Computed values

With GGA-PBE, we obtain for Sn$_{2}$HfSiO$_{8}$ [Cmmm] (-1.5% biaxial strain in the (001) plane) a hole conductivity effective mass (directional harmonic mean) of 1.901 m₀, a strain energy E$_{s}$ of 5.457 meV/atom and a ⟨σ$_{∥}$⟩ (tension positive) of -5.253 GPa. Calculations on Ag2HfWS6 [R3] with GGA-PBE (remark: doubtful: the gap is so narrow that the bands may be inverted) yield a hole conductivity effective mass (directional harmonic mean) of 0.762 m₀. Calculations on Pb$_{3}$RbCs$_{2}$I$_{9}$ [P$\bar{3}$m1] with DFT-LDA yield a hole conductivity effective mass (directional harmonic mean) of 0.082 m₀. With rVV10, we obtain for Li$_{2}$ReCl$_{6}$ [R$\bar{3}$] (remark: not the ground state) a hole conductivity effective mass (directional harmonic mean) of 2.130 m₀, a G$_{H}$ of 11.52 GPa, a VRH-averaged elastic modulus E of 29.94 GPa, a second-order elastic constant C$_{11}$ of 36.35 GPa, a second-order elastic constant C$_{12}$ of 16.24 GPa and a second-order elastic constant C$_{13}$ of 17.07 GPa.